Simulation summary

DFT (r2SCAN) run on a-Ga-Zn-O (cation ratio Ga:Zn = 1:5), O atom (bonded to 4 Zn; 3.61 Å from the defect) at interstitial H (charge -1; as a hydroxyl; nearest metals Zn at 2.4 Å, Zn at 2.6 Å, Zn at 2.7 Å, Zn at 2.7 Å and Zn at 2.7 Å) (remark: such values missed their lab check; a learned potential made the glass; metals trap two of the electrons, and in HSE06 such forms are almost never as stable as charge +1; includes a lasting rearrangement of the glass) finished: nuclear quadrupole coupling constant C_Q of ¹⁷O = 1.95 MHz, EFG asymmetry parameter η = 0.80
r2SCAN on r2SCAN+rVV10 geometries run on bare Ta(110), surface Ta atom (bonded to H and 10 Ta, and to C of the adsorbate; level with the adsorbate-free surface's top heavy atom; one of 3 alike) beside reacted GaMe3 (split into CH3Ga (on Ta) and 2 × CH3 (on Ta)), coverage 0.81 per nm² (remark: other products may be lower) finished: ground-state QTAIM charge of Ta = 0.11 e, QTAIM charge of Ta in the presence of the core hole, including the hole's charge = -0.59 e, spread of initial-state Ta 4f7/2 binding-energy shifts over like sites (maximum minus minimum) = 0.05 eV
DFT (r2SCAN) run on a-In-Zn-O (cation ratio In:Zn = 1:2), O atom (bonded to 2 In and 2 Zn; 2.90 Å from the defect) at interstitial H (charge +1; as a hydroxyl; nearest metals Zn at 2.4 Å, Zn at 2.4 Å, Zn at 2.5 Å, Zn at 2.6 Å and In at 2.6 Å) (remark: such values missed their lab check; a learned potential made the glass) finished: nuclear quadrupole coupling constant C_Q of ¹⁷O = -2.36 MHz, EFG asymmetry parameter η = 0.55
one-shot HSE06 on r2SCAN+rVV10 orbitals and geometries run on isolated AlN(0001) slab of 7 cation planes built from the P6_3mc wurtzite phase, 2 × 2, OH⁻ and H⁺ adsorbed on the positive and negative faces respectively, 3 of each per cell, 1 In for Al per 33 Å² cell in the outermost cation layer on the negative side (remark: not checked against measurements; sensitive to the arrangement of H; the k-mesh can miss a band edge) finished: IP of the P+ surface = 6.02 eV, ionization energy (IE) at the face with negative polarization charge = 4.14 eV, electron affinity of the positive polar surface = 2.81 eV, electron affinity E_vac − EC on the side with negative bound polarization charge = 0.92 eV, computed Eg (counting any surface states) = 3.22 eV
RPBE//rev-vdW-DF2 run on SiH2I2(ads) on (Co,Si)-terminated CoSi(100) (Si precoverage = 13.7 atoms/nm²), slab area 1.17 × 10⁻¹⁴ cm² per cell (remark: the same calculation in rev-vdW-DF2 missed its lab check on clean surfaces; an adsorbate has partly split; an adsorbed state may be short-lived; it may split as it lands; it binds differently on the clean surface) finished: change in adsorption energy relative to the clean surface (positive = weaker binding) = 1.51 eV
r2SCAN+rVV10 run on β-Si3N4(0001) with surface densities of 6.0 nm⁻² for NH2 and 6.0 nm⁻² for NH, band of the antisymmetric N-H stretch of weakly hydrogen-bonded NH2 bonded to Si (2 modes per cell) at the reacting site after the step N-H* + Mo(NtBu)2(NMe2)2 → N-Mo(NtBu)2(NMe2)* + HNMe2, computational cell 1.5 nm² in area (remark: such values missed their lab check in r2SCAN+rVV10; the product may have lower forms) finished: intensity-weighted mean harmonic frequency = 3597 cm⁻¹, harmonic vibrational frequency upon H-to-D isotopic substitution = 2651 cm⁻¹
r2SCAN+rVV10 run on SrO-terminated, hydroxylated and reconstructed tetragonal SrTiO3(001) surface with two-Sr-bridging OH and lattice OH, after exchanging 6.6 OH per nm² for F, periodic surface cell, 1.21 nm² in area (remark: from a provisional projection) finished: avg. ICOHP (Sr–O back bonds, intact), before modification, surface Sr binding 2 added F = -0.66 eV, avg. ICOHP (Sr–O back bonds, intact), after modification, surface Sr bound to 2 added F = -0.63 eV
harmonic transition-state theory on optB88-vdW//rev-vdW-DF2 run on the reaction Ru(Me-amd)2(CO)2* → Ru(CH3NC(CH3)NCH2)(Me-amd)(CO)2* + H* on Ru(0001) precovered with 10.1 H per nm², 1.59 nm² cell, Me-amd: N,N'-dimethylacetamidinate (remark: the same calculation in rev-vdW-DF2 missed its lab check on clean surfaces' barriers; a stray imaginary mode, so a lower structure may lie near; the search may have missed a lower arrangement of the layer; may be too fast, as any rise to the separated fragments isn't counted) finished: log10(k1/s⁻¹), forward step, T = 200 °C = 7.3, log10(k1/s⁻¹), forward step, T = 300 °C = 8.4, log10(k1/s⁻¹), forward step, T = 400 °C = 9.2
optB88-vdW//rev-vdW-DF2 run on the reaction SiCl4* → SiCl3* + Cl* on Si-terminated PtSi(011) (axes b < a < c) precovered with 3.8 CH3 per nm², 1.58 nm² cell (remark: the same calculation in rev-vdW-DF2 missed its lab check on clean surfaces' barriers; the saddle is mainly another motion than the bond's breaking) finished: forward barrier Ea,fwd, referenced to the adsorbed reactant = 0.43 eV, ETS − E(gas-phase reactant) = -0.16 eV
ωB97M-V/C-PCM//B3LYP-D4 run on F⁻-induced Si–O bond scission in the SiO2 model cluster SiF3-OSiH3 in water, 1 M etchant, 2 more waters treated explicitly, associative channel (remark: this method missed its lab check; no saddle was found, so a constrained structure stands in for it) finished: activation free energy from the separated reactants to the first transition state (Si–F bond formation) at 25 °C = 28.9 kJ mol⁻¹
DFT (r2SCAN) run on H-occupied O vacancy in amorphous In-Sn oxide with In:Sn = 1:1, In–H–Sn bridge in charge state +1, In–H 2.01 Å, H–Sn 2.02 Å, min. H···O separation 2.51 Å (remark: a learned potential made the glass; this method's wavenumbers just missed their lab check) finished: highest hydrogen mode frequency, harmonic = 1101 cm⁻¹, Bader charge of H = -0.50 e
r2SCAN+rVV10 run on wurtzite-type ZnO with sodium substituted on 4.17% and boron on 4.17% of the cation sites, 0 GPa, one Zn44Na2B2O48 quasirandom supercell, spatially uniform +P to −P switching through P6_3/mmc (remark: this method missed its lab check; real films switch at far lower fields) finished: intrinsic Ec from the steepest slope of the path (forward) = 22.0 MV/cm, ideal coercive field from the steepest point of the switching energy profile, backward = 21.6 MV/cm
rev-vdW-DF2 run on CH3OH adsorbed on Mo(321) with an I precoverage of 5.4 nm⁻², slab area 1.11 × 10⁻¹⁴ cm² per cell finished: shortest O–Mo bond length between adsorbate and surface = 2.38 Å, d_max(C-H) within the adsorbate = 1.10 Å, C–O bond length in the adsorbate = 1.46 Å, O–H bond length in the adsorbate = 0.99 Å
DFT (r2SCAN) run on cubic GaSb, Ga antisite on the Sb site neighboring a vacancy on the Sb sublattice, most stable configuration of each charge state (remark: not checked against measurements) finished: relaxation volume of the defect with charge 0 = -24.3 Å³, minimum dE_f/dε over defect orientations for biaxial tensile strain in the (001) plane, charge state 0 = 51 meV/%, max. slope of formation energy vs. (001) biaxial tensile strain across orientational variants of the defect, charge 0 = 128 meV/%, minimum ∂E_form/∂ε over orientations, uniaxial tension along [110] with lateral relaxation, charge state 0 = -7 meV/%, dE_f/dε for uniaxial stress ∥ [110] (ε > 0 in tension, q = 0, max. over orientations) = 131 meV/%
binary-encounter-Bethe (BEB) theory on G0W0 levels//ωB97X-D3(BJ) run on gaseous AlH3, name: aluminium trihydride (remark: not checked against measurements) finished: Maxwellian electron-impact ionization rate coefficient at Te = 2 eV = 1.3e-16 m³/s, Maxwellian electron-impact ionization rate coefficient at Te = 3 eV = 1.2e-15 m³/s, Maxwellian electron-impact ionization rate coefficient at Te = 5 eV = 8.1e-15 m³/s, Maxwellian electron-impact ionization rate coefficient at Te = 10 eV = 4e-14 m³/s
ωB97M-V//ωB97X-D3(BJ) run on gas-phase proton-transfer reaction SiF2I2 + HI → SiFI3 + HF finished: Eckart tunnelling correction κ for the highest-energy TS at 100 °C = 1, Eckart tunnelling correction κ for the highest-energy TS at 200 °C = 1, Eckart tunnelling correction κ for the highest-energy TS at 300 °C = 1, Eckart tunnelling correction κ for the highest-energy TS at 400 °C = 1